RPBE//rev-vdW-DF2 gives Mo(HN(CH3)2)(N(CH3)2)3N adsorbed on Mo/N-terminated β-Mo2N(001) (remark: the same calculation in rev-vdW-DF2 missed its lab check; some starts fell apart, so it may be short-lived) a ΔEf [Mo(s), CH4(g), NH3(g), H2(g) reference] of 10.52 eV.

DFT-r2SCAN gives O at an interstitial site in amorphous In-Ga-Zn oxide (In:Ga:Zn = 2:1:2 at. ratio) (site with a peroxide local minimum at q = 0, O–cation distances 1.94 Å (Zn) and 1.95 Å (Zn) at one end, 1.90 Å (Ga) and 2.10 Å (Zn) at the other, EF = E_VBM + Eg, w.r.t. ½O2) (remark: a learned potential made the glass; not checked against measurements, and a related check on crystals missed; one site in one model) a formation energy in charge state 0 of 0.55 eV and a formation energy in charge state -2 of -0.37 eV.